Calculated properties

crystal; space group; case; theory; remark; result; experiment
BiSbS2; P3m1, #156; (0001) plane strained biaxially by +2.4%; PET-OMat-S+D3(BJ) (machine-learned potential); -; volume 26.3 Å³ per atom; -
ordered PbZr0.5Ti0.5O3; Imm2, #44; strained +1.5% in shear between [001] and [010]; r2SCAN; -; theoretical band gap 2.82 eV; -
AlCuCl4; P2/m, #10; ε = +2.4% along [100], all other strain components zero; PBE+D4; -; mean electron effective mass 0.48 electron masses; -
FeTiO3; R3c, #161; (0001) plane strained biaxially by +1%; mBJ; -; largest spin moment on one atom 3.666 μB; unstrained FeTiO3 (ilmenite, R-3): ordered moment = 4 μB (for Fe)
C14 HfAl2; P63/mmc; -; AM05; doubtful: the average over energy may be far from the value at the Fermi level itself, and can even change the other way; density of states within about 0.4 eV of the Fermi level 0.361 states/eV per atom; -
FeCoC2O6; P-1; -; PBE+U; -; net magnetic moment 0.00 μB per atom; -
ordered GaP0.25As0.75; P-43m, #215; -; PBEsol; -; volume 22.0 Å³ per atom; -
ordered Cs0.5K0.5CaAs; Pmmm, #47; -; LDA; -; lowest optical phonon at the zone centre (negative if imaginary) 10.23 cm⁻¹; -
Zr2LaKO6; P4/mmm, #123; -; r2SCAN; -; volume 14.1 Å³ per atom; -
FeCoTe2; Imm2; -; PBEsol; -; theoretical band gap 0.00 eV; -
TiHf2N3; I4/mmm, #139; -; PBE; -; volume 11.1 Å³ per atom; -
PbSrCl4; R-3m, #166; under uniaxial strain of +1.5% in the [11-20] direction; HSE06@PBE; -; theoretical smallest direct gap 5.283 eV; -